Zn$_{2}$C$_{2}$P$_{3}$N (Cc, #9) / PBEsol / electron effective mass 0.41 mₑ
Pb2Ti4O9Cl2 (C2/m) / r2SCAN / electron effective mass 3.87 mₑ